## CsK2InCl4 in P2/m
r2SCAN results
cell volume per atom: 34 A^3/atom

## Al<sub>3</sub>As<sub>2</sub>Sb in P3m1, biaxially strained by -1% in the (0001) plane
PBEsol+D3 results
E<sub>strained</sub> − E<sub>unstrained</sub>: 2.218 meV atom⁻¹
mean biaxial stress (tension positive): -1.454 GPa